MnFe2Ga3 (space group Cmmm) was studied in PBEsol+DMFT, where its maximum dynamically screened moment of a d shell in the paramagnetic state equals 2.838 μ_B and its largest instantaneous d-shell magnetic moment equals 3.157 μ_B. Within PBEsol+DMFT, the (110) surface of Zr2Ti2CrN5 (space group I4/mmm) (8.7 Å film) is found to have a maximum dynamically screened moment of a d shell in the paramagnetic state of 4.117 μ_B and a largest instantaneous d-shell magnetic moment of 4.227 μ_B. A Ta atom occupying a Hf lattice site in HfMn4In (space group F-43m) (1 of 4 replaced) was studied in PBEsol+DMFT, where its maximum dynamically screened moment of a d shell in the paramagnetic state equals 2.939 μ_B and its largest instantaneous d-shell magnetic moment equals 3.290 μ_B. Within PBEsol+DMFT, a Sb atom occupying a Se lattice site (6-fold site) in BaMnZnSe3 (space group Cmcm) (1 of 18 replaced) (remark: not the ground state) is found to have a maximum dynamically screened moment of a d shell in the paramagnetic state of 4.830 μ_B and a largest instantaneous d-shell magnetic moment of 4.847 μ_B. the TiFe2Al5(100) surface (space group I4/mmm) (film thickness 5.9 Å) was studied in PBEsol+DMFT, where its maximum dynamically screened moment of a d shell in the paramagnetic state equals 1.941 μ_B and its largest instantaneous d-shell magnetic moment equals 2.373 μ_B. Within PBEsol+DMFT, TaVSi (space group P-62m) is found to have a maximum dynamically screened moment of a d shell in the paramagnetic state of 0.541 μ_B, a largest instantaneous d-shell magnetic moment of 1.912 μ_B and an effective mass enhancement of 1.403. Within PBEsol+DMFT, the (101) surface of SrNi4Ga2 (space group I4/mcm) (5.2 Å film) is found to have a maximum dynamically screened moment of a d shell in the paramagnetic state of 0.250 μ_B, a largest instantaneous d-shell magnetic moment of 0.998 μ_B and an effective mass enhancement of 1.586. Within PBEsol+DMFT, a sheet of CoTe (space group P4/nmm) (2 layers) is found to have a maximum dynamically screened moment of a d shell in the paramagnetic state of 0.258 μ_B, a largest instantaneous d-shell magnetic moment of 1.451 μ_B and an effective mass enhancement of 1.399.